compound & symmetry & method & result \\
\hline
trigonal cesium strontium plutonium bromide Cs$_{3}$SrPu$_{2}$Br$_{9}$ & P$\bar{3}$m1 & r2SCAN+U & mean Bader charge on cesium atoms 0.90 e; mean Bader charge on strontium atoms 1.57 e; mean Bader charge on plutonium atoms 1.50 e; mean Bader charge on bromine atoms -0.81 e \\
tetragonal La$_{2}$PtAu$_{3}$Ga$_{4}$ intermetallic & P$\bar{4}$m2 & DFT (r2SCAN) & computed bandgap energy 0.0 eV \\
monoclinic La$_{3}$YNi$_{2}$ intermetallic & C2/m & DFT (r2SCAN) & compression modulus 34 GPa \\
tetragonal Sc$_{4}$HfRu$_{5}$ intermetallic & P4/mmm & DFT (r2SCAN) & interband contribution to ε$_{2}$ at 3 eV 13; interband contribution to ε$_{2}$ at 5 eV 13 \\
rhombohedral Ca$_{3}$Cu$_{2}$Ga$_{7}$ intermetallic & R$\bar{3}$m & DFT (r2SCAN) & mean Ca Bader volume 14.2 Å³; mean Cu Bader volume 15.9 Å³; mean Ga Bader volume 20.9 Å³ \\
CrTa2S6 & C2/m & r2SCAN+rVV10 & d$_{NN}$(Cr–S) 2.34 angstrom; d$_{NN}$(Ta–S) 2.47 angstrom \\
triclinic yttrium manganese tungsten oxide YMnW$_{2}$O$_{8}$ & P$\bar{1}$ & r2SCAN+U & ΔE$_{f}$ -2.6 eV/atom \\
monoclinic copper magnesium tantalum oxide CuMg$_{2}$Ta$_{2}$O$_{8}$ & C2/c & r2SCAN+U & abs(C$_{Q}$) for Mg 7.36 MHz; highest ν$_{NQR}$(Mg) 2.10 MHz; principal EFG component V$_{zz}$ at the Ta site 18.0 ×10²¹ V/m²; (V$_{xx}$ − V$_{yy}$)/V$_{zz}$ at the Ta site 0.28; abs(C$_{Q}$) for Ta 1379 MHz; highest ν$_{NQR}$(Ta) 293 MHz \\